Computed values

Crystal  Space group  System  Functional  Remark  Result
WO3  P4/nmm  -3% biaxial strain in the (001) plane  PBEsol  doubtful  hole mass (harmonic mean over directions) 1.544 m_e; energy relative to the unstrained cell 36.17 meV/atom
rhombohedral GeSi11C2  #160  -1.2% (0001) biaxial strain  PBE  -  density of states within about 0.4 eV of the Fermi level 0.109 states/eV per atom
monoclinic Fe3Ag3Se4  #8  -  PET-OMat-S (machine-learned potential)  -  volume 20.8 Å³ per atom
Y2InGaO6  P-6m2  -  MACE-MPA-0+D3(BJ) (machine-learned potential)  -  formation energy -2.86 eV per atom